C4SiGe5 (Cm) | r²SCAN | mean distance from the C site to its 4 nearest neighbours: 1.869 Å
Ge3C (C2/m) | r²SCAN | mean distance from the C site to its 4 nearest neighbours: 2.049 Å
CGeSi (C2/m) | r²SCAN | mean distance from the C site to its 4 nearest neighbours: 1.902 Å